| Compound | System | Method | TS distance between the C and Si atoms that become bonded [Å] | TS distance between the two H atoms that become bonded [Å] | TS bond length of the C–H bond that is cleaved [Å] | TS bond length of the Si–H bond that is cleaved [Å] | Lower bound on the TS imaginary frequency [cm⁻¹] |
|---|---|---|---|---|---|---|---|
| H-covered 3C-SiC(001)(2×1) | reaction CH4(g) + H* → CH3* + H2(g) (exchange with a surface group; the two bonds swap partners) at a surface Si atom, A = 1.52 nm² per surface cell | r2SCAN+rVV10 | 2.19 | 1.06 | 1.39 | 1.72 | 1338 |